Calculated properties

At the PET-OMat-S (machine-learned potential) level, CuHg2GaTeSe2S (space group P1) shows a polycrystalline transverse sound velocity of 1.688 km s⁻¹ and a θD^el of 188.1 K.
According to DFT-PBEsol, Ir2Ni (space group Immm) has a polycrystalline transverse sound velocity of 3.017 km s⁻¹ and a θD^el of 426.6 K.
According to DFT (r2SCAN), vanadium hydride (VH) (space group Cccm) has a polycrystalline transverse sound velocity of 3.601 km s⁻¹ and a θD^el of 604.8 K.
According to SevenNet-l3i5 (machine-learned potential), Al6TeSe5 (space group C2/m) has a polycrystalline transverse sound velocity of 2.692 km s⁻¹ and a θD^el of 323.7 K.
According to PET-MAD-S 1.6 (machine-learned potential), BeHg3S2Se2 (space group Fmm2) has a polycrystalline transverse sound velocity of 1.735 km s⁻¹ and a θD^el of 200.4 K.
At the DFT-PBEsol level, SrMg3Si2 (space group Pn-3m) shows a polycrystalline transverse sound velocity of 2.734 km s⁻¹ and a θD^el of 309.9 K.
At the DFT-PBEsol level, scandium tungsten nitride (ScWN3) (space group Ama2) shows a polycrystalline transverse sound velocity of 3.072 km s⁻¹ and a θD^el of 434.2 K.
At the MACE-MPA-0 (machine-learned potential) level, BaCaIn2Al2Te8 (space group P422) shows a polycrystalline transverse sound velocity of 1.633 km s⁻¹ and a θD^el of 162.0 K.
According to MACE-MPA-0 (machine-learned potential), intermetallic Y6NiPdAg4 (space group C2/m) has a polycrystalline transverse sound velocity of 2.092 km s⁻¹ and a θD^el of 244.4 K.
According to SevenNet-0 (machine-learned potential), CsKAgAs (space group Ama2) has a polycrystalline transverse sound velocity of 1.292 km s⁻¹ and a θD^el of 130.7 K.
At the DFT-PBEsol level, SrPbHf2S4O2 (space group Imm2) shows a polycrystalline transverse sound velocity of 2.290 km s⁻¹ and a θD^el of 280.0 K.
According to DFT (r2SCAN), Na2Li2Zn2SeS3 (space group Cm) has a polycrystalline transverse sound velocity of 2.816 km s⁻¹ and a θD^el of 349.9 K.
At the DFT-PBEsol level, intermetallic K2LiBi (space group Cmcm) shows a polycrystalline transverse sound velocity of 1.563 km s⁻¹ and a θD^el of 156.0 K.
According to hybrid DFT (HSE06), lutetium bismuth oxide (LuBiO4) (space group P2/c) (remark: doubtful) has a polycrystalline transverse sound velocity of 1.702 km s⁻¹ and a θD^el of 247.0 K.
At the hybrid DFT (HSE06) level, Sn2Si2CGe3 (space group Amm2) shows a polycrystalline transverse sound velocity of 2.975 km s⁻¹ and a θD^el of 354.2 K.
At the DFT-PBEsol level, cesium rubidium iridium sulfide (Cs2RbIr3S6) (space group Cm) shows a polycrystalline transverse sound velocity of 2.389 km s⁻¹ and a θD^el of 285.1 K.
At the hybrid DFT (HSE06) level, intermetallic Ir2CoAl3 (space group P4/mmm) shows a polycrystalline transverse sound velocity of 3.327 km s⁻¹ and a θD^el of 469.2 K.
According to DFT-PBEsol, Mg6S5Te (space group Cm) has a polycrystalline transverse sound velocity of 2.583 km s⁻¹ and a θD^el of 299.5 K.
According to DFT-PBEsol, intermetallic NbMoCo6 (space group P4/mmm) has a polycrystalline transverse sound velocity of 3.515 km s⁻¹ and a θD^el of 517.9 K.
According to PET-OMat-S (machine-learned potential), indium nickel bismuth antimonide (In4Ni4BiSb3) (space group P-43m) has a polycrystalline transverse sound velocity of 1.899 km s⁻¹ and a θD^el of 229.7 K.
According to PET-MAD-S 1.6 (machine-learned potential), ordered SiTe1.5S0.5 (space group C2) has a polycrystalline transverse sound velocity of 1.832 km s⁻¹ and a θD^el of 191.8 K.
At the PET-OMAD-S (machine-learned potential) level, In2BiP (space group P-4m2) shows a polycrystalline transverse sound velocity of 1.633 km s⁻¹ and a θD^el of 173.5 K.
At the MACE-MPA-0 (machine-learned potential) level, intermetallic RhCuAg3 (space group Cm) shows a polycrystalline transverse sound velocity of 1.819 km s⁻¹ and a θD^el of 241.5 K.
According to DFT-PBEsol, In2Al3As4Sb (space group R3m) has a polycrystalline transverse sound velocity of 2.594 km s⁻¹ and a θD^el of 289.8 K.
At the DFT-PBEsol level, intermetallic RhNiAl2 (space group Pmma) shows a polycrystalline transverse sound velocity of 3.051 km s⁻¹ and a θD^el of 439.5 K.
At the SOGGA level, Ca4TeO3 (space group Pm-3m) shows a polycrystalline transverse sound velocity of 3.607 km s⁻¹ and a θD^el of 443.9 K.
According to hybrid DFT (HSE06), lanthanum ruthenium platinum silicide (La2RuPtSi6) (space group Amm2) has a polycrystalline transverse sound velocity of 3.256 km s⁻¹ and a θD^el of 410.9 K.
At the PET-MAD-S 1.6 (machine-learned potential) level, FrCsAgInCl6 (space group F-43m) shows a polycrystalline transverse sound velocity of 1.825 km s⁻¹ and a θD^el of 197.0 K.
According to DFT-PBEsol, Cs4Ag2CuAuTe4 (space group Imm2) has a polycrystalline transverse sound velocity of 1.608 km s⁻¹ and a θD^el of 163.0 K.
At the DFT-PBEsol level, gallium aluminum antimonide (Ga5AlSb6) (space group C222) shows a polycrystalline transverse sound velocity of 2.405 km s⁻¹ and a θD^el of 260.0 K.
At the DFT (r2SCAN) level, mercury indium aluminum chloride (Hg2InAlCl4) (space group Cm) shows a polycrystalline transverse sound velocity of 0.810 km s⁻¹ and a θD^el of 85.75 K.
According to hybrid DFT (HSE06), CdGa2S3Se (space group P1) has a polycrystalline transverse sound velocity of 2.314 km s⁻¹ and a θD^el of 265.8 K.